DFT results

When MgAgInTe3 [Cm] is calculated with r2SCAN, the m_e* is 0.13 m_e.